DFT results

- uncoated rutile-phase TiO2(110), ordered monolayer of the amine C18H39N (R-NH2 → RNH2*, R = octadecyl): r2SCAN+rVV10 on rev-vdW-DF2 geometries (remark: this kind of calculation missed its lab check; sensitive to the slab's thickness; at one density or more, not every molecule is bonded to the surface) SAM packing density with the lowest energy per adsorbate (2.61 vs 3.49 vs 5.23) 2.61 molecules/nm²
- adsorbate-free Au(111) surface, ordered monolayer of the thiol C6H5F9S (R-SH → RS* + ½ H2, R = 1H,1H,2H,2H-perfluorohexyl): rev-vdW-DF2 (remark: this kind of calculation missed its lab check; without the metal adatoms that real thiolates bind; without the herringbone reconstruction) SAM packing density with the lowest energy per adsorbate (2.29 vs 2.75 vs 3.43) 2.29 molecules/nm²
- bare tetragonal SrTiO3(001), SrO-ended, ordered monolayer of the thiol C10H5F17S (R-SH → RS* + H*, R = 1H,1H,2H,2H-perfluorodecyl, H* on a surface anion): r2SCAN+rVV10 on rev-vdW-DF2 geometries (remark: this kind of calculation missed its lab check) SAM packing density with the lowest energy per adsorbate (1.65 vs 2.2 vs 3.3) 1.65 molecules/nm²
- pristine NiAl(110), ordered monolayer of the thiol C10H5F17S (R-SH → RS* + ½ H2, R = 1H,1H,2H,2H-perfluorodecyl): BEEF-vdW on rev-vdW-DF2 geometries (remark: this kind of calculation missed its lab check) SAM packing density with the lowest energy per adsorbate (2.47 vs 2.89 vs 3.46) 2.47 molecules/nm²
- uncoated rutile-phase SnO2(110), ordered monolayer of the thiol C11H24S (R-SH → RS* + H*, R = undecyl, H* on a surface anion): optB88-vdW on rev-vdW-DF2 geometries (remark: this kind of calculation missed its lab check; sensitive to the slab's thickness) SAM packing density with the lowest energy per adsorbate (2.33 vs 3.11 vs 4.66) 2.33 molecules/nm²
- adsorbate-free Ag(111) surface, ordered monolayer of the amine C8H19N (R-NH2 → RNH2*, R = octyl): BEEF-vdW on rev-vdW-DF2 geometries (remark: this kind of calculation missed its lab check; at one density or more, not every molecule is bonded to the surface) SAM packing density with the lowest energy per adsorbate (3.97 vs 4.63 vs 5.56) 3.97 molecules/nm²
- adsorbate-free Re(0001) surface, ordered monolayer of the thiol C4H10S (R-SH → RS* + ½ H2, R = butyl): optB88-vdW on rev-vdW-DF2 geometries (remark: this kind of calculation missed its lab check) SAM packing density with the lowest energy per adsorbate (3.81 vs 4.36 vs 5.08) 4.36 molecules/nm²
- adsorbate-free Rh(111) surface, ordered monolayer of the carboxylic acid C5H10O2 (R-COOH → RCOO* + ½ H2, R = butyl): BEEF-vdW on rev-vdW-DF2 geometries (remark: this kind of calculation missed its lab check) SAM packing density with the lowest energy per adsorbate (4.02 vs 4.6 vs 5.36) 4.02 molecules/nm²